formula, symmetry, system, functional, remark, result
gaseous FeO(OH), -, name: hydroxooxoiron, ωB97M-V//ωB97X-D3(BJ), a ground state's spin is unsure, 2S+1 (ground state) 6
gas-phase reaction ScCp2Cl → ScCp2 + Cl, -, -, ωB97M-V//PBE0-D3(BJ), not checked against measurements, BDE_298 484.4 kJ mol⁻¹; ΔG_r at 298 K and 1 bar 442 kJ mol⁻¹; ΔG_r at 500 K and 1 bar 414 kJ mol⁻¹; ΔG_r at 700 K and 1 bar 386 kJ mol⁻¹
the gas-phase reaction SeCl2 + NH3 → SeCl(NH2) + HCl, -, -, r2SCAN-D4//PBE0-D3(BJ), not checked against measurements, ΔH_rxn at 298 K 1.2 kJ mol⁻¹
bare Co(0001), -, "O atom (in OH; bonded to H, and to 3 Co of the surface) of reacted MeSO3H (split into CH3O2S (on Co) and OH (on Co)), coverage 1.19 per nm²", r2SCAN on r2SCAN+rVV10 geometries, other products may be lower, "ground-state q_Bader(O) -1.27 e; q_Bader(O) with the core hole (hole charge included) -0.86 e; ΔN_Bader of the adsorbate (core-hole state minus ground state, overestimates charge transfer) 0.50"
TaN (tantalum mononitride), P-6m2, "free-standing (0001) nanofilm (thickness 1.01 nm), 7-layer slab, Ta-terminated on both sides", r²SCAN, "magnetic here, unlike the bulk, perhaps spuriously; functionals differ widely on its moments; another spin state competes", N(E_F) 0.352 states/(eV atom)
RuAl(110) with 1.0 F per nm² on the terrace, -, "etch step *AlF2 + *F → AlF3(g) (the Al is an adatom, and takes F from the terrace), 1.00 nm² surface cell", transition-state theory on r2SCAN+rVV10, not checked against measurements; r2SCAN+rVV10's magnetism here may be an artefact; the products lie above the transition state, log10 of the rate constant for crossing the barrier (in s⁻¹) at 25 °C 8.5; log10 of the rate constant for crossing the barrier (in s⁻¹) at 250 °C 10.3; log10 of the rate constant for crossing the barrier (in s⁻¹) at 600 °C 11.4
α-cristobalite SiO2(101) with 4.9 single silanols per nm², -, "C atom (in C7H11NZr; bonded to 3 H and N; one of 2 alike) of the adsorbed product of the step O-Zr(C5H5)(NMe2)2* + H → O-Zr(C5H5)(NMe2)* + HNMe2 (earlier: ZrCp(NMe2)3 binds at O-H and loses NMe2 as HNMe2), coverage 0.61 per nm²", HSE06 ΔSCF on r2SCAN+rVV10 geometries, not checked against measurements; the product may have lower forms, shift in C 1s binding energy from that of C bonded to 3 H and N in tris(dimethylamido)cyclopentadienylzirconium vapour -0.44 eV
amorphous 2:2:1 indium-gallium-zinc oxide, -, "Ga atom (bonded to 4 O at 1.83 to 1.86 Å), melt-quench model no. 1, without defects", HSE06 on r2SCAN geometries, such values missed their lab check; a learned potential made the glass, C_Q (e²qQ/h) of ⁷¹Ga -13.8 MHz
the reaction Al(acac)(CH3)2* → Al(acac)(CH3)* + CH3* on Al/Rh-terminated RhAl(110), -, acac: acetylacetonate, optB88-vdW//rev-vdW-DF2, this method puts whole depositions too far uphill, ΔE_rxn (species adsorbed separately) -0.31 eV
amorphous InGaZnO4, -, "O atom (bonded to 1 In, 1 Ga and 1 Zn; 1.66 Å from the defect) at interstitial H (charge -1; as a hydroxyl; nearest metals Zn at 2.3 Å, Ga at 2.5 Å, Zn at 2.8 Å, Ga at 2.9 Å and Ga at 3.2 Å)", LAK on r2SCAN geometries, "such values missed their lab check; a learned potential made the glass; it may ionize in a larger cell; metals trap two of the electrons, and in HSE06 such forms are almost never as stable as charge +1; includes a lasting rearrangement of the glass", NQCC C_Q for ¹⁷O 3.04 MHz
β-Si3N4, P63/m, "Al on Si's site, in its lowest form at each charge", DD-r2SCAN, not checked against measurements, "(0/-) defect level above the top of the valence band 1.14 eV; shift per unit pressure of the (0/-1) defect level measured from the valence band edge, E_T − E_V -2 meV/GPa; pressure coefficient of the depth of the (0/-1) charge transition level below the conduction band edge 16 meV/GPa"
interstitial La atom in organosilicate glass (SiCOH) with 25% CH2 bridges, -, "q = +1, E_F = E_g/2 above the VBM, average of the lowest-energy sites of all cells", HSE06 on r2SCAN geometries, not checked against measurements; the glass is a bond-switching model, solution energy referenced to the isolated La atom -4.22 eV
"one Rh adatom at the A step of Cu(111), the step with a square microfacet", -, -, transition-state theory on PBEsol with r2SCAN+rVV10's prefactor, "the same calculation in r2SCAN+rVV10 missed its lab check on barriers; the adatom is metastable, as it's lower once it enters or rearranges the surface; the prefactor is assumed, and may be tenfold off; only a scale, as the barrier is under 3 kT", rate constant k(250 °C) per path for descent of the step by the exchange mechanism 2.4e+11 s⁻¹; rate constant k(400 °C) per path for descent of the step by the exchange mechanism 4e+11 s⁻¹
fluorine-on-oxygen substitutional defect in amorphous indium-gallium-zinc oxide (In:Ga:Zn molar ratio of 3:1:1), -, "charge -1, as a fluoride ion, with two electrons trapped near it, with F bonded to Ga at 1.89 Å, Ga at 2.07 Å", r²SCAN, a learned potential made the glass; in a larger cell the conduction band may take its electrons, wavenumber of the highest harmonic normal mode of the defect in a frozen host 424 cm⁻¹; Bader charge on that F atom -0.78 e
vacuum-separated Hf0.5Zr0.5O2 (201) slab containing 7 cation planes and constructed from the antipolar orthorhombic structure (space group Pbca), -, "hkl relative to a 10.0 Å × 5.2 Å × 5.1 Å cell, alternating Hf and Zr cation planes, unpassivated", r2SCAN+rVV10, not checked against measurements, "effective coordination number (ECN) in cation layer 7, counting from the face with higher E_vac 4.8"
parallel-stacked bilayer MoS2 in AbA AbA registry, -, "P_⊥ = 1 GPa, sites bottom → top, anions uppercase", LDA, not checked against measurements, ΔE (ΔH under pressure) vs. AbA BcB stacking 107.95 meV per unit cell; vertical separation between the closest atomic planes of neighboring layers 3.488 Å
gas-phase dissociative electron attachment e⁻ + ScH(NHMe)2 → ScH(NHMe)⁻ + NHMe, -, -, r2SCAN-D4//ωB97X-D3(BJ), not checked against measurements, reaction threshold energy from thermochemistry at 0 K 3.25 eV
PCl3 on Si(100)-(2×1) bearing an OH–H pair on every dimer in the same-side (non-alternating) arrangement along the row, -, "coverage 0.85 per nm², reacted: split into PCl2 (on Si) and Cl (on Si), 1 P-Cl bond opened", ωB97M-V//r2SCAN+rVV10, not checked against measurements; other products may be lower, "ΔE_ads, reactive, from the gas phase (exothermic < 0) -1.31 eV"
wurtzite gallium(III) nitride, P6_3mc, "tungsten at an interstitial site (W_i), overall spin moment 1 μB when the defect charge is +3, 2 μB when it is +2, metastable arrangement when it is +3", r2SCAN + one-dimensional multiphonon theory with HSE06 coupling, "the carrier changes its orbital on the way; from an extrapolated curve; the repulsion is overstated; depends on where the coupling is taken; such values missed their lab check badly, and real capture can be far faster", hole capture cross section by direct multiphonon emission at room temperature for the defect in charge state +2 2.6e-20 cm²
a-Al2O3 with a surface OH coverage of 7.2 per nm², -, "reaction [CH3O3S]* + MoCl5 → Cl* + [CH3O3S]MoCl4 at a full inhibitor layer of methanesulfonic acid (bound by MeSO3H + OH* → CH3SO3* + H2O; 3.6 per nm²), less one molecule per cell,, 1.11 nm² supercell", optB88-vdW//r2SCAN+rVV10, not checked against measurements; one patch of a glass that a learned potential made; the slab has a lower form, "reaction energy including product desorption, relative to the separated reactants 0.67 eV"
free-standing (001) slab of monoclinic (P21/c) HfO2 with 6 cation layers, -, with 1 × (3 O → 2 N) substitution on each surface per 26 Å² cell, HSE06 on r2SCAN+rVV10 geometries, this method missed its lab check; the k-mesh can miss a band edge, depth of the bulk valence band maximum below the average of the two surface vacuum levels 8.81 eV
Ta(NMe2)5 adsorbed on bare Ru(0001), -, "coverage 0.99 per nm², reacted: split into TaC8H24N4 (on Ru) and C2H6N (on Ru), 1 Ta-N bond opened", rev-vdW-DF2, the same calculation in r2SCAN+rVV10 missed its lab check; other products may be lower, "ΔE_ads, reactive, from the gas phase (exothermic < 0) -2.57 eV"
gas-phase reaction FeCp2 + NH3 → FeCp(NH2) + CpH, -, -, transition-state theory on ωB97M(2)//PBE0-D3(BJ), not checked against measurements; the saddle lies below the separated products; far from the other functionals; the products need a change of spin; the barrier from the reactants' complex may be much higher, log10 of the reaction frequency per molecule (s⁻¹) in 100 Pa of co-reactant at 200 °C -33.5; log10 of the reaction frequency per molecule (s⁻¹) in 100 Pa of co-reactant at 300 °C -26.9; log10 of the reaction frequency per molecule (s⁻¹) in 100 Pa of co-reactant at 400 °C -22.3
GdScO3 with the perovskite structure, -, "Pnma (No. 62), unstressed, pseudo-cubic axes ordered a ≤ b ≤ c", LDA, this method missed its lab check, lattice parameter a 3.898 Å; unit-cell edge length b 3.910 Å; lattice constant c 3.910 Å; cell volume per formula unit 59.50 Å^3